Calculated properties

Compound & Case & Method & Remark & Reaction enthalpy ΔH at T = 298 K [eV] \\
\hline
the reaction WCl5(g) + 5/2 HCHO(g) → W(s) + 5/2 CO(g) + 5 HCl(g) & - & ωB97M-V with measured sublimation enthalpies & this method missed its lab check & -0.21 \\
reaction Ni(EtCp)2(g) + 1/2 Si2Cl6(g) + 1/2 H2(g) → NiSi(s) + 2 cyclo[C(CHCH3)CHCHCHCH](g) + 3 HCl(g) & - & ωB97M-V with measured sublimation enthalpies and rev-vdW-DF2's formation energy of the solid & this method missed its lab check & 2.73 \\
reaction Ru(CH2CHCH2)2(cod)(g) + 3 HCHO(g) → Ru(s) + 7 C2H2(g) + 3 CO(g) + 7 H2(g) & cod: 1,5-cyclooctadiene & ωB97M(2) with measured sublimation enthalpies & the same calculation in ωB97M-V missed its lab check & 15.31 \\
the reaction TiF4(g) + 3/2 Si2H6(g) → TiSi2(s) + SiF4(g) + 9/2 H2(g) & - & ωB97M-V with measured sublimation enthalpies and rev-vdW-DF2's formation energy of the solid & this method missed its lab check & -2.79 \\
reaction Cu(P(CH3)3)(acac)(g) + 2 Al(CH3)3(g) → CuAl(s) + Al(acac)(CH3)2(g) + P(CH3)3(g) + 4 CH3(g) & acac: acetylacetonate & ωB97M(2) with measured sublimation enthalpies and rev-vdW-DF2's formation energy of the solid & the same calculation in ωB97M-V missed its lab check & 4.59 \\
reaction ScCl3(g) + 7/2 Si2Cl6(g) → ScSi(s) + 6 SiCl4(g) & - & ωB97M(2) with measured sublimation enthalpies and rev-vdW-DF2's formation energy of the solid & the same calculation in ωB97M-V missed its lab check & -0.63 \\
the reaction 2 Ta(CH3)3Cl2(g) + 13/4 [AlH(CH3)2]2(g) → Ta2Al(s) + 3/2 Al(CH3)3(g) + 4 Al(CH3)2Cl(g) + 13/2 CH4(g) & - & ωB97M(2) with measured sublimation enthalpies and rev-vdW-DF2's formation energy of the solid & the same calculation in ωB97M-V missed its lab check & -5.39 \\
reaction MoF5(g) + 17/12 Si3H8(g) → MoSi2(s) + 1/4 SiF4(g) + 2 SiF2(g) + 17/3 H2(g) & - & ωB97M(2) with measured sublimation enthalpies and rev-vdW-DF2's formation energy of the solid & the same calculation in ωB97M-V missed its lab check & -6.26 \\
reaction 3 Al(C2H5)3(g) + Ni(CH2CHCH2)2(g) → NiAl(s) + 2 Al(CH2CHCH2)(C2H5)2(g) + 5 C2H4(g) + 5/2 H2(g) & - & CCSD(T) with measured sublimation enthalpies and rev-vdW-DF2's formation energy of the solid & - & 1.95 \\
reaction Pt(acac)2(g) + 2 BH3(g) → Pt(s) + 2 BH2OC(CH3)(CHC(CH3)(O))(g) + H2(g) & acac: acetylacetonate & ωB97M-V with measured sublimation enthalpies & this method missed its lab check & -5.49 \\
reaction NiCp2(g) → Ni(s) + 5/3 C6H6(g) & - & ωB97M-V with measured sublimation enthalpies & this method missed its lab check & -2.12 \\
reaction Ti(CH3)2Cp2(g) + 16 H2(g) → Ti(s) + 12 CH4(g) & - & ωB97M(2) with measured sublimation enthalpies & the same calculation in ωB97M-V missed its lab check & -10.41 \\
reaction Cu(P(CH3)3)(acac)(g) + 7/4 O2(g) → Cu(s) + CH3C(O)CHCO(g) + P(CH3)3(g) + CO2(g) + 3/2 H2O(g) & acac: acetylacetonate & CCSD(T) with measured sublimation enthalpies & - & -6.04 \\
reaction Ir(C2H4)2(acac)(g) + N2H4(g) → Ir(s) + 5/2 C2H4(g) + 2 HCN(g) + 2 CO(g) + 7/2 H2(g) & acac: acetylacetonate & CCSD(T) with measured sublimation enthalpies & - & 3.34 \\
Mo(C$_{6}$H$_{6}$)$_{2}$(g) + 15 O$_{2}$(g) → Mo(s) + 12 CO$_{2}$(g) + 6 H$_{2}$O(g) & - & CCSD(T) with measured sublimation enthalpies & - & -67.06 \\
conversion of Co(CH$_{2}$CHCH$_{2}$)(CO)$_{3}$(g) + 3 O$_{3}$(g) into elemental Co(s) + 6 CO$_{2}$(g) + 5/2 H$_{2}$(g) & - & ωB97M(2) with measured sublimation enthalpies & the same calculation in ωB97M-V missed its lab check & -23.15 \\